With r2SCAN+rVV10, we obtain for Cu/InP(110) (single adatom, bare surface) a d_min(adatom–P) at the lowest-energy adsorption site of 2.27 angstrom, an adsorption height at the most stable site, measured from the clean surface's topmost atom of -0.20 angstrom, a net atomic charge from Bader analysis at the most stable site of 0.16 e and a magnitude of the adatom's Hirshfeld magnetic moment (spin only) at the lowest-energy site of 0.20 μ_B.